First-principles data

We ran r2SCAN+rVV10 on the band of the Si-O stretch of O bonded to Ga and Si (mixed with the Ga-O stretch of O bonded to Ga and Si; one mode per cell) at the reacting site after the step O-H* + SiMe3(NMe2) → O-SiMe3* + HNMe2 on GaAs(110), with one OH on each top Ga and one H on each top As (1.4 nm² cell) (remark: not checked against measurements; the product may have lower forms) and found that its infrared intensity (per cell, field normal to the surface) is 210 km/mol.
When an O atom (bonded to 3 Ga and 1 Zn; 3.16 Å from the defect) at an O vacancy (charge 0; the missing O was bonded to 3 Ga; nearest metals Ga at 1.3 Å, Ga at 1.8 Å, Ga at 2.9 Å, Zn at 3.4 Å and Ga at 3.5 Å) in a-GaZnO (Ga:Zn = 2:1) is calculated with r2SCAN (remark: not checked against measurements; a learned potential made the glass; includes a lasting rearrangement of the glass; with the core hole its sign may differ), the initial-state O 1s binding-energy shift (relative to its element's mean in the defect-free film) is 0.25 eV and the initial-state O 1s binding-energy shift (relative to the same atom without the defect) is -0.19 eV.
When the precursor complex in the gas-phase ligand metathesis of MoOF4 with Al(C2H5)3 giving MoO(C2H5)F3 and Al(C2H5)2F (singlet) is calculated with ωB97M-V//ωB97X-D3(BJ) (remark: not checked against measurements), the enthalpy at 298 K relative to the separated reactants is -39.1 kJ/mol.
We ran PBEsol on Cu diffusion along the coincidence interface of Ru(0001) with O-terminated α-quartz SiO2(0001) (matched at 13:4 surface cells, rotated by 13.9°, SiO2 strained by -0.9% and -0.9%) (remark: the same calculation in r2SCAN missed its lab check; an idealized interface) and found that its energy of the substitutional Cu above the most stable state of Cu there is 0.00 eV, its energy of the pair of substitutional Cu and a vacancy on Ru sites above the most stable state of Cu there is 0.35 eV and its energy of the Cu interstitial or interstitialcy above the most stable state of Cu there is 0.47 eV.
We ran PBEsol at r2SCAN's lattice on the O–Ti complex (O_i–Ti_Si) in 4H-SiC (P6_3mc, hexagonal) (4H polytype, charge +1, Cs symmetry, local vibrational mode: the 2nd highest of 2, mostly of atoms other than the defect's O) (remark: may lie within the host's longitudinal optical band) and found that its harmonic wavenumber is 943 cm-1.
When the reaction CH3CH2I* → CH2CH2I* + H* on Mo(110) precovered with 10.7 F per nm² (1.12 nm² cell) is calculated with r2SCAN+rVV10//rev-vdW-DF2 (remark: the same calculation in rev-vdW-DF2 missed its lab check on clean surfaces' barriers; the layer has a lower arrangement that the search missed; the barrier may be too high, as the path starts above the reactants' lowest state; the layer rearranges into a higher form than its reference, and a lower one may exist; the clean surface's value is doubtful), the energy of the transition state less that on the clean surface, both relative to the gas is 1.34 eV.
We ran r2SCAN+rVV10 on the Co_Mo+O_S complex, two substituents on neighbouring sites, in isolated free-standing monolayer 2H-MoS2 (remark: not checked against measurements) and found that its binding energy (positive if they attract) (between neutral defects) is 0.25 eV.
When Cu at the Σ5 (310)[001] symmetric tilt grain boundary in bcc W (1.26 solute atoms per nm²) is calculated with r2SCAN (remark: this method missed its lab check), the segregation energy from its most stable site in bulk W (negative if bound) (most stable site) is -0.75 eV.
When the reaction Y-O + H2 → Y-H + H-O of one molecule with one Y-O bond in a-Y2O3 (at one 2.32 Å bond picked for a low transition state, with the attacked Y bonded to 6 O, and the leaving O to 3 Y at angles of 96° and 131° to the bond) is calculated with r2SCAN on r2SCAN+rVV10 geometries (remark: the same calculation in r2SCAN+rVV10 missed its lab check on reaction energies; a learned potential made the glass; other bonds change too; the search is unsure in glasses with a metal), the reaction energy (from the free gas and the empty glass, negative if favourable) is 0.25 eV.
When initially bare Ge(100), with buckled dimers (p(2×2)), after adsorbing 12.5 I per nm² (1.28 nm² cell) is calculated with rev-vdW-DF2//r2SCAN+rVV10 (remark: a lower structure may exist; a rebuilt layer, which a real surface needn't reach; r2SCAN+rVV10 missed its lab check on level shifts), the shift of the vacuum level from the unmodified surface (against the potential deep in the slab) is 0.98 eV.
When initially bare a-Al2O3 with 9.9 HBr adsorbed per nm² (1.11 nm² cell) is calculated with r2SCAN+rVV10 (remark: a rebuilt layer, which a real surface needn't reach; one patch of a glass that a learned potential made), the mean Bader charge before the modification (lifted surface Al bonded to 3 Br of the added atoms) is 2.57 e, the mean Bader charge after the modification (lifted surface Al bonded to 3 Br of the added atoms) is 2.44 e, the mean length of the intact back bonds to O before the modification (lifted surface Al bonded to 3 Br of the added atoms) is 1.697 Å and the mean length of the intact back bonds to O after the modification (lifted surface Al bonded to 3 Br of the added atoms) is 1.827 Å.
We ran LAK on r2SCAN geometries on a Ga atom (bonded to 5 O at 1.83 to 2.19 Å) in a-GaZnO (Ga:Zn = 1:1) (defect-free, quenched sample 4) (remark: such values missed their lab check; a learned potential made the glass) and found that its quadrupole coupling C_Q of ⁷¹Ga is -17.5 MHz.
We ran optB88-vdW//rev-vdW-DF2 on CH3CH(CH2)CH3 on Al-terminated theta-phase CuAl2(001) with a preadsorbed nitrogen density of 8.2 × 10¹⁴ atoms/cm² (1.46 nm² cell) (remark: the same calculation in rev-vdW-DF2 missed its lab check on clean surfaces; the surface itself rearranges; the layer rearranges into a higher form than its reference, and a lower one may exist; the layer has a lower arrangement that the search missed; the search may have missed a lower arrangement of the layer; may include a further rebuilding of the surface) and found that its formation energy (against CH4(g) and H2(g)) is 1.74 eV and its change in adsorption energy from the clean surface (positive if weaker) is -0.13 eV.
When gaseous InF3(CO) (name: carbonyltrifluoroindium) is calculated with CCSD(T)//ωB97X-D3(BJ) (remark: not checked against measurements), the adiabatic electron affinity (the anion is in loosely held pieces) is 2.08 eV and the anion vertical detachment energy (the anion is in loosely held pieces) is 3.68 eV.
We ran DD-PBE0 on r2SCAN geometries on an isolated Ga atom dissolved in a-SiO2 (OH:Si = 1:6) (charge +1, Fermi level at mid-gap, mean over cells' lowest sites) (remark: not checked against measurements; the glass is a bond-switching model) and found that its solution energy (against a free Ga atom) is -2.77 eV.
When the Pt(111)/wz-Al0.67Sc0.33N(0001)/Pt(111) heterostructure under short-circuit conditions (8 cation planes thick, ordered alloy with zigzag chains of the rarer cation, fcc Pt strained to fit the film, abrupt single-domain model, polarized from bottom to top, with one N vacancy in the layer of cation plane 4 from the bottom, one per 55 Å², neutral cell) is calculated with PBEsol with a finer k-mesh on r2SCAN+rVV10 geometries (remark: not checked against measurements), the vacancy formation energy (relative to N2 at 0 K, uncorrected) is 3.67 eV.